Simulation summary

| formula | symmetry | theory | result |
|---|---|---|---|
| Ca₄Zr₃TiO₁₂ | P1̄, No. 2 | HSE | calculated min. direct gap 4.63 eV; crystal density 4.51 g cm⁻³; formation energy with respect to competing phases 13 meV/atom |
| TlBa2TaO6 | I4/m | r²SCAN | net magnetic moment μ 0.00 Bohr magnetons per atom |